1. bare AlN(10-10), C atom (bonded to H, O and 2 C) of intact adsorbed iPrOH, coverage 1.08 per nm²: HSE06 ΔSCF on r2SCAN+rVV10 geometries (remark: not checked against measurements; at best metastable, as a reacted form is lower) core-level C 1s binding-energy shift (relative to C bonded to H, O and 2 C in gaseous iPrOH) 0.10 eV